Simulation summary

Q: What does DFT (r2SCAN) give for Pt7Ag4 [#12]?
A: The bulk modulus is 189 GPa.

Task: estimate the r2SCAN+rVV10 result for K3BiO3 [#198].
Answer: bulk modulus 24 GPa

Q: What does r2SCAN+rVV10 give for SrSn2O3 [Pnma]?
A: The bulk modulus is 28 GPa.

Q: What does DFT (r2SCAN) give for In3GaP4 [P-43m]?
A: The bulk modulus is 72 GPa.

Task: estimate the DFT (r2SCAN) result for LiPtPb4 [I4/mcm].
Answer: bulk modulus 50 GPa

Task: estimate the r2SCAN+rVV10 result for Nb2NiAl3 [#166].
Answer: bulk modulus 173 GPa

Task: estimate the r2SCAN+rVV10 result for CaSnO3 [#62].
Answer: bulk modulus 170 GPa
As measured, it has a bulk modulus of 163 GPa.

Q: What does DFT (r2SCAN) give for BaAgZn [#187]?
A: The bulk modulus is 34 GPa.

Task: estimate the DFT (r2SCAN) result for Y2Ag3 [#139].
Answer: bulk modulus 77 GPa

Q: What does r2SCAN+rVV10 give for NaAgPdSe2 [#12]?
A: The bulk modulus is 35 GPa.

Q: What does DFT (r2SCAN) give for G-phase Ti6Ni7Al16?
A: The bulk modulus is 144 GPa.

Q: What does DFT (r2SCAN) give for Ba2TbWO6 [#225]?
A: The bulk modulus is 153 GPa.

Task: estimate the DFT (r2SCAN) result for ZrOS [#198].
Answer: bulk modulus 143 GPa

Task: estimate the DFT (r2SCAN) result for Nb2FeCo3 [#194].
Answer: bulk modulus 186 GPa

Task: estimate the r2SCAN+rVV10 result for Ti2C [#227].
Answer: bulk modulus 151 GPa

Q: What does DFT (r2SCAN) give for hexagonal CaAl2O4?
A: The bulk modulus is 85 GPa.

Task: estimate the DFT (r2SCAN) result for Ir7Zn5B3 [#51].
Answer: bulk modulus 241 GPa

Task: estimate the DFT (r2SCAN) result for Y3GaTe2 [#12].
Answer: bulk modulus 58 GPa

Q: What does r2SCAN+rVV10 give for RbCd4P3 [#123]?
A: The bulk modulus is 35 GPa.

Q: What does DFT (r2SCAN) give for La3Bi2Te [#12]?
A: The bulk modulus is 53 GPa.

Task: estimate the DFT (r2SCAN) result for CrIr3 [#187].
Answer: bulk modulus 288 GPa

Task: estimate the DFT (r2SCAN) result for ZnGa2S4 [#111].
Answer: bulk modulus 58 GPa

Q: What does DFT (r2SCAN) give for Rh2TiGe [#139]?
A: The bulk modulus is 222 GPa.

Q: What does r2SCAN+rVV10 give for Sc5SnTe5 [C2/m]?
A: The bulk modulus is 57 GPa.